First-principles data

The Cu_Zn defect (site 3 of 5) in Be5Zn5S8Te2 (Cm) (sublattice concentration 1/10) was studied in r2SCAN+D4 (remark: doubtful), where its net spin magnetization integrated over the cell equals 0.249 μB and its maximum local spin moment equals 0.038 μB. The (001) surface of SrSeO4 (I41/a) (9.1 Å film) was studied in DFT-r2SCAN, where its surface energy equals 0.48 J/m2. Within DFT (LDA), S substituting for As in In4NPAs2 (P-42m) (1 in 8) is found to have a substitutional energy of -1.18 eV. Within DFT-HSE06, the Hf_Zr defect (site 2 of 2) in Zr3V2C5 (R-3m) (sublattice concentration 1/12) (remark: doubtful: the cells may differ in a second way, such as a distortion that only some of them made, so their differences needn't come from the stated change) is found to have a substitutional energy of -0.43 eV. Within DFT-r2SCAN, ScTiSi (P4/nmm) is found to have an a-axis lattice constant of 3.888 Å, a lattice parameter c of 7.212 Å, a volumetric mass density of 3.683 g/cm³, an avg. NN distance rNN of 2.731 Å and a separation of the closest pair of atoms of 2.686 Å. Within rVV10+SOC, a sheet of NpI3 (Cmcm) (layer count 3) is found to have a calculated E_gap of 0.38 eV. Within r2SCAN+rVV10, a sheet of PbI2 (P3m1) (layer count 3) is found to have a CBM depth below vacuum of 3.74 eV. The (110) facet of PtNiCu3 (Imm2) (6.3-Å-thick slab) was studied in DFT-PBEsol, where its E_vac − EF equals 5.23 eV. Within rVV10, Na substituting for Ca in CaGe3S4 (Pm) (1 in 4) is found to have an a-axis lattice constant of 4.114 Å, a unit cell dimension b of 3.827 Å, a lattice parameter c of 11.33 Å, an average distance from the dopant site to its 6 nearest neighbors of 2.883 Å and a lattice volume change on a per-atom basis of -0.485 %. Lu substituting for Ti in tetragonal PbTiO3 (P4mm) (1 in 8) was studied in DFT-r2SCAN, where its a-axis lattice constant equals 3.859 Å and its average distance from the dopant site to its 5 nearest neighbors equals 2.136 Å. The (001) facet of Rh2B (Pnnm) (6.3-Å-thick slab) was studied in DFT-HSE06, where its calculated E_gap equals 0.00 eV. Within rMGGAC, the (010) facet of Mg4La2PtAg (Amm2) (8.8-Å-thick slab) is found to have an E_vac − EF of 3.13 eV. The (010) facet of AgGaS2 (Pna21) (7.9-Å-thick slab) was studied in GAM (remark: doubtful: it includes the strain energy of another functional's geometry), where its surface energy equals 0.33 J/m2. A sheet of HfZrTa2Se8 (C2/m) (layer count 2) was studied in BEEF-vdW, where its E_vac − EF equals 5.17 eV. Within DFT-HSE06, the (010) facet of Sc2TiRu3Si3 (Amm2) (17.4-Å-thick slab) (remark: doubtful: it includes the strain energy of another functional's geometry) is found to have a surface energy of 2.40 J/m2. A neutral Ga-on-Al antisite in ScTiCu4GaAl (P4/mmm) (32-atom cell) was studied in DFT-r2SCAN, where its near-Fermi-level density of states (DOS, window half-width ≈ 0.4 eV) equals 0.293 states/eV per atom. Within DFT-HSE06, Al substituting for Zn in CdZnO2 (I-42d) (1 in 8) (remark: doubtful: it includes the strain energy of another functional's geometry) is found to have a substitutional energy of -3.74 eV. Within SCAN, Na2MnSiSe4 (P-4) is found to have a maximum local spin moment of 4.368 μB. The (001) facet of TiAs (P213) (7.5-Å-thick slab) was studied in DFT-r2SCAN, where its E_vac − EF equals 4.02 eV. A (001) film of Sr3Au2Ge2 (about 14 Å thick (on the ordered crystal's own axes), with Na for the outermost Sr) was studied in DFT-PBEsol, where its avg. NN distance rNN equals 2.793 Å, its thickness excluding van der Waals radii equals 12.37 Å and its substituent–host nearest-neighbor distance in the film equals 3.017 Å. Within DFT-PBEsol, the (100) facet of KGdTe4 (P4/nbm) (10.1-Å-thick slab) is found to have a maximum local spin moment of 6.988 μB. Ni4CuAl3 (P4/mmm) was studied in DFT-PBEsol, where its near-Fermi-level density of states (DOS, window half-width ≈ 0.2 eV) equals 0.477 states/eV per atom. Within HSE12, the Ru_Fe defect (site 3 of 3) in MnFe3B4 (Pmm2) (sublattice concentration 1/12) is found to have a near-Fermi-level density of states (DOS, window half-width ≈ 0.4 eV) of 0.185 states/eV per atom, a spin polarization near EF of -27.56 %, a net spin magnetization integrated over the cell of 37.46 μB and a maximum local spin moment of 3.079 μB. Within DFT-r2SCAN, a neutral As vacancy in AuSiAs (P1) (36-atom cell) (remark: doubtful: the result may have an error that comes from the set-up or the analysis) is found to have an average outward breathing displacement of the defect's nearest neighbours of -0.526 Å and a maximum change in position of a host atom of 1.767 Å.